We ran SevenNet-0+D3(BJ) (machine-learned potential) on orthorhombic TaLu2LaO7 (No. 63) (+1.5% biaxial strain in the (001) plane, other dimensions held) and found that its strain-induced change in total energy is 6.629 meV/atom and its mean in-plane stress σ_∥ (positive = tensile) is 5.160 GPa.
We ran DFT-LDA on tetragonal Ni4Pt3Mn (No. 123) (+1% biaxial strain in the (001) plane, other dimensions held) (remark: not the ground state) and found that its strain-induced change in total energy is 7.799 meV/atom and its mean in-plane stress σ_∥ (positive = tensile) is 4.317 GPa.
When orthorhombic Sn3MgPbSe2Te3 (No. 38) (+0.5% biaxial strain in the (001) plane) is calculated with PET-OMat-S (machine-learned potential), the strain-induced change in total energy is 0.481 meV/atom and the mean in-plane stress σ_∥ (positive = tensile) is 0.496 GPa.
When tetragonal CdAgY2 (No. 123) (+3.6% biaxial strain in the (001) plane) is calculated with BLYP (remark: doubtful), the strain-induced change in total energy is 14.28 meV/atom.
When triclinic CdZn3Pt4Hf4 (No. 2) (-1.2% biaxial strain in the (010) plane) is calculated with MACE-MPA-0 (machine-learned potential), the strain-induced change in total energy is 4.176 meV/atom and the mean in-plane stress σ_∥ (positive = tensile) is -3.185 GPa.
When TaNbN (Cm) (-1.5% biaxial strain in the (001) plane) is calculated with DFT (PBEsol) (remark: doubtful), the strain-induced change in total energy is 8.922 meV/atom.
When monoclinic Zn4CdSe3Te2 (No. 8) (+1.6% biaxial strain in the (001) plane, other dimensions held) is calculated with SevenNet-0 (machine-learned potential), the strain-induced change in total energy is 4.316 meV/atom and the mean in-plane stress σ_∥ (positive = tensile) is 1.544 GPa.
When tetragonal ZrAu3NaTe4 (No. 111) (-3.6% biaxial strain in the (100) plane, other dimensions held) is calculated with DFT (PBEsol), the strain-induced change in total energy is 29.37 meV/atom and the mean in-plane stress σ_∥ (positive = tensile) is -4.839 GPa.